Computed values

When the etch step (*O)Si(OH)3 + H2O(g) → *OH + Si(OH)4(g) (H2O breaking the last Si-O back bond; once the site has reacted with 2 H2O) on a-SiO2 (4.1 OH/nm²) (at the Si that starts bonded to O at 1.61, O at 1.61, O at 1.63 and O at 1.65 Å, whose 1.63 Å bond breaks, 1.45 nm² cell) is calculated with r²SCAN+rVV10 (remark: one patch of a glass that a learned potential made; one site of one small amorphous model; the surface is metastable, as it has a lower form), the change in outward dipole moment per cell after the reaction step and removal of any gaseous product, relative to the surface before the step is -0.21 e Å. We ran r²SCAN+rVV10 on the reaction GeCl2(g) + Cl* → GeCl3* (insertion in a surface bond) at a surface Si atom on Cl-passivated Si(001)-2×1 (2.36 nm² cell) and found that its Δμ_⊥ per cell (TS minus unreacted surface, positive toward vacuum) is -0.13 e Å, its net charge on the reacting Si atom from Hirshfeld population analysis of the transition state is 0.06 e, its net charge on the reacting Cl atom from Hirshfeld population analysis of the transition state is -0.09 e, its net charge on the reacting Ge atom from Hirshfeld population analysis of the transition state is 0.27 e and its change in the cell's outward dipole (with the products adsorbed, from the surface before the step) is -0.10 e Å. When the etch step (*Ge)(*GeH)(*Si)Si(OH) + HF(g) → (*Ge)(*GeH)(*Si)SiF + H2O(g) (HF replacing OH) on Si0.5Ge0.5(100) with coadsorbed OH (on every dimer Si) and H (on every dimer Ge) in an alternating-side pattern along the row (at the Si that starts bonded to O at 1.66, Si at 2.36, Ge at 2.40 and Ge at 2.47 Å, whose 1.66 Å bond breaks, 1.22 nm² cell) is calculated with r²SCAN+rVV10 (remark: one random arrangement of the alloy), the Δμ_⊥ per cell (initial surface → TS, outward positive) is 0.17 e Å, the q_Hirshfeld(reacting Si, TS) is 0.18 e, the q_Hirshfeld(reacting O, TS) is -0.17 e, the q_Hirshfeld(reacting F, TS) is -0.23 e, the q_Hirshfeld(reacting H, TS) is 0.13 e and the change in outward dipole moment per cell after the reaction step and removal of any gaseous product, relative to the surface before the step is -0.13 e Å. We ran r²SCAN+rVV10 on the etch step (*N)2SiF2 + MeOH(g) → (*N)SiF2(OCH3) + *NH (MeOH breaking the Si-N back bond; once the site has reacted with 1 HF; the site also has a dative bond to *NH2) on NH2/NH-terminated β-Si3N4(0001) (6.0 NH2/nm², 6.0 NH/nm²) (1.50 nm² cell) (remark: other bonds change too) and found that its Δμ_⊥ per cell (initial surface → adsorbed products, outward positive) is 0.11 e Å. We ran r²SCAN+rVV10 on the etch step (*Ge)GeHCl2 + HF(g) → *GeH + GeHCl2F(g) (HF breaking the last Ge-Ge back bond) on hydrogen-terminated germanium (111) with one Ge-H bond per top-layer atom (1.25 nm² cell) and found that its Δμ_⊥ per cell (initial surface → TS, outward positive) is -0.11 e Å, its q_Hirshfeld(reacting F, TS) is -0.19 e, its q_Hirshfeld(reacting H, TS) is 0.02 e and its change in outward dipole moment per cell after the reaction step and removal of any gaseous product, relative to the surface before the step is 0.30 e Å.